DFT results

A surface O atom (bonded to 3 Al; accepting an H bond from O; 2.9 Å below the adsorbate-free surface's top heavy atom) beside the adsorbed product of the step O-H* + Si2Cl6 → O-Si(SiCl3)Cl2* + HCl (SiCl3 = trichlorosilyl) on a-Al<sub>2</sub>O<sub>3</sub> functionalized with OH at 7.2 groups/nm² (coverage 0.90 per nm²) was studied in r²SCAN on r²SCAN+rVV10 geometries (remark: one small patch, and a learned potential made the glass; the surface is metastable, as it has a lower form; the product may have lower forms), where its Bader effective charge of oxygen in the ground state equals -1.63 e and its Bader charge on O in the core-hole state, including the charge of the hole equals -0.93 e.
A surface O atom (bonded to H and Hf, and to Mo of the adsorbate; 0.1 Å below the adsorbate-free surface's top heavy atom; one of 2 alike) beside intact adsorbed Mo(NMe2)4 on amorphous HfO2 with 6.7 OH per nm² (coverage 0.84 per nm²) was studied in r²SCAN on r²SCAN+rVV10 geometries (remark: one small patch, and a learned potential made the glass; a lower magnetic state wasn't used; at best metastable, as a reacted form is lower), where its Bader effective charge of oxygen in the ground state equals -1.31 e and its Bader charge on O in the core-hole state, including the charge of the hole equals -0.82 e.
Within r²SCAN on r²SCAN+rVV10 geometries, an O atom (in AlClHO; bonded to H and Al; accepting an H bond from O) of the adsorbed product of the step O-AlMeCl* + H2O → O-AlCl(OH)* + CH4 (earlier: AlMe2Cl monomer binds at O-H and loses Me as CH4) on hydroxylated hexagonal La<sub>2</sub>O<sub>3</sub>(0001) (10.0 OH/nm²) (coverage 0.83 per nm²) (remark: one of several forms of this termination; the surface is metastable, as it has a lower form; the product may have lower forms; a little less sure, as it converged slowly) is found to have a Bader charge on O in the core-hole state, including the charge of the hole of -0.84 e and an adsorbate's uptake of Bader electrons in response to core ionisation (overstates the charge transfer) of 0.12.